First-principles data

- Al4CuCo3 in P2/m, #10, (110) surface plane, 11.5 Å thick: r2SCAN meta-GGA γ_surf 2.0 J/m²
- V2NiS4 in C2/m, #12, (010) surface plane, 7.9 Å thick: HSE06 hybrid DFT (remark: doubtful: it includes the strain energy of another functional's geometry) γ_surf 0.7 J/m²
- PbKF2Br in Cmcm, #63, (100) surface plane, 8.9 Å thick: vdW-DF-cx (remark: doubtful: it includes the strain energy of another functional's geometry) γ_surf 0.5 J/m²
- MoVC in P3m1, #156, (11-20) surface plane, 4.4 Å thick: optB88-vdW (remark: doubtful: it includes the strain energy of another functional's geometry) γ_surf 3.6 J/m²
- SnNi2Sb in P-6m2, #187, (11-20) surface plane, 3.9 Å thick: MACE-MPA-0 (machine-learned potential) γ_surf 0.9 J/m²
- RuPt in R-3m, (11-20) surface, 5.4 Å film: DFT (PBEsol) γ_surf 2.7 J/m²
- Nb2W3Mo4 in P-3m1, (10-10) surface, 7.7 Å film: r2SCAN meta-GGA γ_surf 3.4 J/m²
- Cu2Ag3 in P4/nmm, #129, (101) surface plane, 8.4 Å thick: HSE12 (remark: doubtful: it includes the strain energy of another functional's geometry) γ_surf 1.0 J/m²
- ZnHg2S3 in Cmc21, #36, (100) surface plane, 18.1 Å thick: HSE06 hybrid DFT γ_surf 0.2 J/m²
- Sn2IrLa6 in P-62m, #189, (10-10) surface plane, 7.3 Å thick: HSE06 hybrid DFT (remark: doubtful: it includes the strain energy of another functional's geometry) γ_surf 0.8 J/m²
- RhCu3Al6 in P3m1, (11-20) surface, 8.3 Å film: r2SCAN+D3(BJ) (remark: doubtful: it includes the strain energy of another functional's geometry) γ_surf 1.7 J/m²
- NaCsPH in P3m1, #156, (11-20) surface plane, 5.1 Å thick: HISS (remark: doubtful: it includes the strain energy of another functional's geometry) γ_surf 0.3 J/m²
- InZn3Ca4 in I4/mmm, #139, (100) surface plane, 5.2 Å thick: N12 (remark: doubtful: it includes the strain energy of another functional's geometry) γ_surf 0.7 J/m²
- InAu4Pd in C2/m, #12, (100) surface plane, 8.7 Å thick: HSE06 hybrid DFT (remark: doubtful: it includes the strain energy of another functional's geometry) γ_surf 1.0 J/m²
- Np in Pnma, (001) surface, 5.9 Å film: HSE06 hybrid DFT (remark: doubtful: it includes the strain energy of another functional's geometry) γ_surf 2.1 J/m²
- In4Rh5Mn in P4/mmm, #123, (110) surface plane, 4.5 Å thick: r2SCAN meta-GGA γ_surf 1.5 J/m²
- Mg3SSe2 in Cc, (010) surface, 6.2 Å film: N12-SX (remark: doubtful: it includes the strain energy of another functional's geometry) γ_surf 0.6 J/m²
- PdRh3 in P4/mmm, #123, (110) surface plane, 3.8 Å thick: DFT (PBEsol) γ_surf 2.6 J/m²
- Ta5Rh in Cmmm, (010) surface, 6.8 Å film: HSE06 hybrid DFT (remark: doubtful: it includes the strain energy of another functional's geometry) γ_surf 3.1 J/m²
- RhYGe in Pnma, #62, (110) surface plane, 7.2 Å thick: r2SCAN+SOC (remark: doubtful: it includes the strain energy of another functional's geometry) γ_surf 1.7 J/m²
- SnAuNiSb in P3m1, #156, (11-20) surface plane, 6.2 Å thick: OFR2 (remark: doubtful: it includes the strain energy of another functional's geometry) γ_surf 0.9 J/m²
- In2Rh in Fm-3m, #225, (111) surface plane, 14.5 Å thick: LDA+SOC (remark: doubtful: it includes the strain energy of another functional's geometry) γ_surf 1.0 J/m²
- PtZr2Ge2 in C2/m, #12, (100) surface plane, 8.9 Å thick: PET-MAD-S 1.6 (machine-learned potential) γ_surf 1.8 J/m²
- CuAgLa2 in Pmc21, #26, (110) surface plane, 3.7 Å thick: BEEF-vdW (remark: doubtful: it includes the strain energy of another functional's geometry) γ_surf 1.0 J/m²
- Ta2BP in P63/mmc, (11-20) surface, 5.0 Å film: HSE06 hybrid DFT (remark: doubtful: it includes the strain energy of another functional's geometry) γ_surf 3.3 J/m²
- Ba2Se3 in P-1, #2, (001) surface plane, 6.5 Å thick: DFT (PBEsol) γ_surf 0.3 J/m²
- TiMoC in R3m, (11-20) surface, 6.0 Å film: r2SCAN meta-GGA γ_surf 3.2 J/m²
- Ba2Pt in R-3m, (11-20) surface, 13.5 Å film: r2SCAN meta-GGA γ_surf 0.5 J/m²
- YZr4Ru5 in P4/mmm, (110) surface, 4.6 Å film: HSE06 hybrid DFT (remark: doubtful: it includes the strain energy of another functional's geometry) γ_surf 2.2 J/m²
- Ga2MoNb2 in P4/mbm, #127, (100) surface plane, 6.7 Å thick: DFT (PBEsol) γ_surf 2.6 J/m²
- Hg2U in P6/mmm, #191, (11-20) surface plane, 12.7 Å thick: r2SCAN meta-GGA (remark: doubtful: it includes the strain energy of another functional's geometry) γ_surf 0.9 J/m²
- Ta2NbV2C5 in I4/mmm, #139, (110) surface plane, 8.7 Å thick: DFT (PBEsol) γ_surf 1.5 J/m²